At the r²SCAN level, neutral V_S (4-fold site) in In3S4 [#2] (35-atom host supercell, In-rich regime) shows a formation energy of 0.53 eV.
At the M06-SX level, neutral P_N (site 3 of 3) in Al3InN3P [#6] (32-atom supercell) shows a theoretical widest gap near the Fermi level of 1.272 eV and a theoretical gap between filled and empty levels of 1.272 eV.
At the HSE06 level, In_Cd (site 1 of 2) in Zn3Cd2MgO6 [#6] (1 of 4 replaced) (remark: doubtful: it includes the strain energy of another functional's geometry) shows a substitution energy of -0.58 eV.
At the PBEsol level, Al4Ga3AgSr2 [#115] (remark: doubtful) shows a density of states within about 0.4 eV of the Fermi level of 0.259 states/eV per atom.
At the r²SCAN level, neutral N_i in Pd7Fe [#225] (32-atom host supercell, Fe-rich regime) shows a formation energy of 1.66 eV.
According to r²SCAN, neutral S_Mg in Zn2MgSSe2 [#119] (relative to the pure elements, supercell of 54 atoms) has a formation energy of 4.78 eV.
At the LC-ωPBE level, SnHgK2Se4 [#121] shows a theoretical widest gap near the Fermi level of 7.203 eV and a theoretical gap between filled and empty levels of 7.203 eV. When SnHgK2Se4 (tetragonal) is measured, the band gap is 2.01 eV.
According to r²SCAN, Ba3Ru2ZnO9 [P-3m1] has a lattice constant a of 5.679 Å, a lattice constant c of 6.961 Å, a density of 7.033 g/cm³, a mean distance to the nearest neighbour of 2.132 Å and a mean distance from Ru to its 6 nearest neighbours of 1.961 Å.
At the PBEsol level, Mg5Se4Te [#119] shows an elastic Debye temperature of 225.4 K.
At the LDA level, the (110) surface of Ni3Cu7 [C2/m] (10.2 Å film) (remark: doubtful: it includes the strain energy of another functional's geometry) shows a surface energy of 2.72 J/m2.
According to PBEsol, a neutral Ge vacancy in YAlGe2O7 [C2] (33-atom cell) has a net spin moment of the cell of 4 μB and a largest spin moment on one atom of 1.078 μB.
At the HSE06+D3(BJ) level, neutral V_Hf (4-fold site) in SnHfS3Te [#8] (24-atom supercell) shows a density of states within about 0.4 eV of the Fermi level of 0.025 states/eV per atom.
According to HSE06, a (110)-oriented Ru5TaSi4 surface [#123] (8.2-Å-thick slab) has a work function of 4.83 eV.
According to AM05, a (100)-oriented PdRhLaSi2 surface [#119] (6.2-Å-thick slab) has a work function of 3.48 eV.
According to SevenNet-0 (machine-learned potential), Fe substituting for Cu (site 1 of 2) in TiCu2 [P63/mmc] (1 in 24) has a substitution energy of -0.11 eV.
According to r²SCAN, neutral Ge_Ni in RuNiLaGe2 [#119] (25-atom supercell) has a density of states within about 0.4 eV of the Fermi level of 0.630 states/eV per atom.
According to PBEsol, a (110) film of Hf2Au3 (about 7 Å thick, with Cu for the outermost Au) has a mean distance to the nearest neighbour of 2.774 Å, a height between the outermost atoms of 4.762 Å and a distance from a replaced site to the nearest atom of the rest of the film of 2.755 Å.
At the HSE06 level, a neutral S vacancy in a sheet of PtS2 (36-atom cell, S-rich) shows a formation energy of 1.99 eV.
According to PBEsol, a (100)-oriented AuMnO3 surface [#11] (13.3-Å-thick slab) (remark: not the ground state) has a surface energy of 0.87 J/m2.
According to r²SCAN, Ga_In (site 2 of 3) in In5La3 [#63] (dopant: Ga, 10%) has a lattice constant a of 10.39 Å, a lattice constant b of 8.468 Å, a lattice constant c of 10.59 Å, a mean distance from the doped site to its 10 nearest neighbours of 3.296 Å and a change in volume per atom of -1.682 %.
According to HSE06, PtCuZn3 [C2/c] (remark: doubtful: it includes the strain energy of another functional's geometry) has a formation energy of -0.37 eV/atom.
According to PBEsol, the (11-20) surface of Ru2CoNi [P-6m2] (5.2 Å film) has a magnetic moment of 0.56 μB/atom.
According to r²SCAN, ZrHf4C4N [#160] has a density of states within about 0.4 eV of the Fermi level of 0.141 states/eV per atom.
At the SevenNet-l3i5+D3(BJ) (machine-learned potential) level, BeMgSe2 [#122] shows a formation energy of -0.98 eV/atom.
According to HSE06, the (10-11) surface of KSnF3 [R-3] (16.0 Å film) has an electron affinity of 1.05 eV.
At the r²SCAN level, neutral V_Co (next to 6 Co, 2 Mo, 1 Ni and 3 Ta) in NiCo8MoTa2 [#156] (relative to the pure elements, supercell of 36 atoms) (remark: doubtful: it includes the strain energy of another functional's geometry) shows a formation energy of 1.22 eV.
According to PBEsol, a (001)-oriented NiCrP surface [#62] (10.0-Å-thick slab) (remark: not the ground state; doubtful) has a density of states within about 0.2 eV of the Fermi level of 0.838 states/eV per atom, a spin polarisation near the Fermi level of 15.02 % and a largest spin moment on one atom of 2.669 μB.
At the r²SCAN+D3(BJ) level, Cl_S (next to 2 Mo and 1 V) in VMo2ZrS8 [#25] (1 of 16 replaced) shows a density of states within about 0.4 eV of the Fermi level of 0.400 states/eV per atom.
According to r²SCAN, Ga substituting for Si (10-fold site) in Co2AuSi4 [R-3m] (1 in 16) has a substitution energy of 0.81 eV.
At the HSE06 level, AlRh5Ti4 [#123] (remark: doubtful: it includes the strain energy of another functional's geometry) shows a formation energy of -1.01 eV/atom.
According to LDA, the (110) surface of YScRhPt [P4mm] (9.4 Å film) has a theoretical band gap of 0.00 eV.
According to r²SCAN, neutral In_As in rock-salt InAs [#225] (32-atom host supercell, In-rich regime) (remark: doubtful) has a formation energy of -0.13 eV.